Calculated properties

PBEsol + spin-orbit coupling + Landauer transport predicts that oxygen at the symmetric [1-10] tilt boundary Σ3 (112) of fcc iridium (solute in interstitial positions, 1.38 per nm² of boundary area) (remark: the same calculation in r2SCAN missed its lab check on pure metals' clean boundaries; may not be converged) has an excess specific resistance relative to the clean boundary of -0.017 fΩ m², a resistance–area product (RA) of 0.584 fΩ m², an average reflection probability R of 52.6 % and a Landauer G/A of 0.9005 ×10¹⁵ S/m². r2SCAN + Landauer transport gives the bcc W Σ3 (111)[1-10] symmetric tilt GB with Mo at the boundary (solute in place of W, solute density per area 5.75 nm⁻²) (remark: this method missed its lab check on pure metals' clean boundaries; may not be converged) an excess specific resistance relative to the clean boundary of 0 fΩ m², a resistance–area product (RA) of 1.47 fΩ m², an average reflection probability R of 55.3 % and a Landauer G/A of 0.3773 ×10¹⁵ S/m².